Computed values

CaLa2Ga6 [P6/mmm] by r²SCAN => density 5.75 g/cm³, energy above competing phases 11 meV/atom, cohesive energy 3.73 eV/atom, states at Fermi level 0.46 per eV per atom
In3Zr6N4 [P-6m2] by r²SCAN => shear modulus 78.5 GPa, Young's modulus 201 GPa
InAl₃N₄ [Cm] by r²SCAN => theoretical band gap 2.75 eV
cupric telluride (CuTe) [P3̄m1] by r2SCAN+rVV10 => formation energy 0.03 eV per atom; vs measured: CuTe (Pmmn): formation enthalpy -6 kcal/mol, or -0.13 eV/atom (298 K)
KHf₅Ta₂N₈ [P6̄m2] by r²SCAN => volume 12.0 Å³ per atom
(0001) Li₂Ni₂Ga₃ surface [R3m], no spin by r²SCAN => surface energy 0.63 J/m²
La₃CAs [Pnma] by r²SCAN => density 6.65 g/cm³, cohesive energy 5.28 eV/atom, states at Fermi level 0.421 per eV per atom
KCu₂O₂ [I4₁/amd] by r²SCAN => shear modulus 9 GPa, Young's modulus 26 GPa
Ag₁₂Ti₅SnS₁₈ [P1] by r2SCAN+rVV10 => theoretical band gap 0.90 eV
(112̄1) Mg₄Ge₂Te₃ surface [P6₃/mmc] by r2SCAN+rVV10 => work function 4.53 eV
(100) Be₄Zn₂As₂Te₃ surface [I4̄m2] by r²SCAN => surface energy 0.51 J/m²
SrSnAs₂ [I4/mcm] by r2SCAN+rVV10 => volume 25.8 Å³ per atom
Li₂Hg₃Cd₆SnTe₄Se₈ [P4̄] by DD-RSH-CAM with spin-orbit coupling => theoretical excess of the least direct gap over the band gap by DD-RSH-CAM 0.00 eV
V2Sb [I4/mmm], no spin by r²SCAN => volume 17.3 Å³ per atom
LiCd₂AlTe₄ [I4̄2m] by HSE => theoretical least direct gap 2.40 eV, density 4.90 g/cm³
K₂Ba₅Nb₈O₂₆ [Cm] by r²SCAN => share of the equilibrium shape on its main form of face 57 %